- Ti5MoCo4 (P4/mmm, No. 123), +1.5% biaxial strain in the (110) plane: vdW-DF-cx D(E) averaged from about 0.2 eV below to about 0.2 eV above E_F 1.082 states/eV per atom
- CaLa2Ir (R-3m, No. 166): DFT (PBEsol) bulk modulus B 23 GPa
- ordered Ge0.25Si0.75 (R3m, No. 160), -1.6% biaxial strain in the (0001) plane: PBE0 theoretical direct band gap 2.780 eV
- SnGe3O8 (C2/m): PET-OMat-S (machine-learned potential) mean atomic volume 10.4 A^3/atom
- Zr5Co (P4/mmm, No. 123): DFT (r2SCAN) theoretical bandgap 0.00 eV
- AlB2N3 (I-4m2, No. 119), at 3 GPa: PBEsol on HSE06 bands+SOC spherically averaged electron mobility μ_n (300 K) 580.1 cm² V⁻¹ s⁻¹, mobility of electrons within the basal plane at T = 300 K 531.7 cm² V⁻¹ s⁻¹, electron mobility parallel to c at 300 K 676.8 cm² V⁻¹ s⁻¹, orientation-averaged mobility of holes at 300 K 86.81 cm² V⁻¹ s⁻¹, hole drift mobility μ_p (⊥ c, T = 300 K) 92.95 cm² V⁻¹ s⁻¹, μ_h along c at 300 K 74.54 cm² V⁻¹ s⁻¹
- MgPdO3 (R-3, No. 148): DFT (r2SCAN) lowest q = 0 optical phonon frequency ν_opt (minus sign if imaginary) 234.9 1/cm, mean κ_lat (T = 300 K) 21.42 W/(m K), in-plane (⊥ c) lattice thermal conductivity at 300 K 23.84 W/(m K), c-axis lattice thermal conductivity at 300 K 16.57 W/(m K), average lattice thermal conductivity of the isotopically pure crystal at 300 K 22.02 W/(m K)
- CoGaAl2 (Cmcm, No. 63): DFT (PBEsol) lowest q = 0 optical phonon frequency ν_opt (minus sign if imaginary) 94.43 1/cm, electron-phonon coupling strength λ 0.284, electron mean free path λ (300 K) 8.969 nm